[DFT (r2SCAN)] ScCu3Ga2 (P63/mmc): electrical resistivity due to phonon scattering at 300 K in the direction of highest conductivity (r²SCAN plus any spin-orbit coupling correction) = 11.76 μΩ cm
[DFT (r2SCAN)] YB (R-3m): electrical resistivity due to phonon scattering at 300 K in the direction of highest conductivity (r²SCAN plus any spin-orbit coupling correction) = 37.78 μΩ cm
[DFT (r2SCAN)] Ti3ZnN (Cmcm): electrical resistivity due to phonon scattering at 300 K in the direction of highest conductivity (r²SCAN plus any spin-orbit coupling correction) = 23.83 μΩ cm
[DFT (r2SCAN)] Nb2CuSi2 (Immm): electrical resistivity due to phonon scattering at 300 K in the direction of highest conductivity (r²SCAN plus any spin-orbit coupling correction) = 20.23 μΩ cm